Calculated properties

Within r2SCAN meta-GGA, TlAl5Zr12N6 (P-62m) is found to have a formation energy from the elements of -1.21 eV per atom.